Computed values

LaAu in Cmcm, Y substituting for La, 1 in 12 by GGA-PBEsol -> density of states within about 0.4 eV of the Fermi energy 0.811 states/eV per atom
Sb4SeS5, sheet by PBE0@PBE -> electron affinity χ 4.7 eV